Computed values

At the SevenNet-l3i5 (machine-learned potential) level, the (112̄0) CGaMo₂ surface (R3m) (film thickness 6.0 Å) shows a surface energy of 2.01 J/m2. At the MACE-MPA-0 (machine-learned potential) level, the (100) surface of HfVO4 (C2/m) (18.1 Å film) shows a surface energy of 0.91 J/m2.